{"compound": "HfPt3", "space_group": "Pmmn", "system": "(102) surface", "method": "r²SCAN", "work function [eV]": 4.83}
{"compound": "Co4Be3B", "space_group": "P4/mmm", "system": "(104) surface", "method": "GGA-PBEsol", "work function [eV]": 5.09}
{"compound": "Sc8RuAg2", "space_group": "C2/m", "system": "(001) surface", "method": "r²SCAN", "work function [eV]": 3.42}
{"compound": "ZrTa2C2", "space_group": "Immm", "system": "(011) surface", "method": "r²SCAN", "work function [eV]": 3.86}
{"compound": "Ti4AlBN2", "space_group": "P63/mmc", "system": "(10-10) surface", "method": "r²SCAN", "work function [eV]": 4.05}
{"compound": "Mg4In3", "space_group": "Immm", "system": "(112) surface", "method": "r²SCAN", "work function [eV]": 3.82}
{"compound": "MgNi5B2", "space_group": "Immm", "system": "(101) surface, no spin", "method": "r²SCAN", "work function [eV]": 4.59}
{"compound": "Ca2LaRh", "space_group": "Pnma", "system": "(001) surface", "method": "r²SCAN", "work function [eV]": 2.65}
{"compound": "NiGa5", "space_group": "I4/mcm", "system": "(211) surface, no spin", "method": "r²SCAN", "work function [eV]": 4.35}
{"compound": "V6Mo", "space_group": "R-3", "system": "(41-50) surface", "method": "r²SCAN", "work function [eV]": 4.17}
{"compound": "ScFe3Si2", "space_group": "P6/mmm", "system": "(21-31) surface", "method": "r²SCAN", "work function [eV]": 4.06}
{"compound": "Yb2ZnSe4", "space_group": "Fd-3m", "system": "(100) surface", "method": "r²SCAN", "work function [eV]": 5.72}
{"compound": "Li3ScIn4", "space_group": "R-3m", "system": "(10-11) surface", "method": "r²SCAN", "work function [eV]": 3.72}
{"compound": "ScGeO", "space_group": "P4/nmm", "system": "(101) surface", "method": "r²SCAN", "work function [eV]": 4.30}
{"compound": "Y5Ge3C", "space_group": "P63/mcm", "system": "(0001) surface", "method": "r²SCAN", "work function [eV]": 2.48}
{"compound": "HgTeSe2", "space_group": "P42/ncm", "system": "(001) surface", "method": "r2SCAN+rVV10", "work function [eV]": 4.23}